First-principles data

PBEsol predicts that TiGaSb (space group Fdd2, no. 43) has an enthalpy of formation of -0.4 eV atom⁻¹.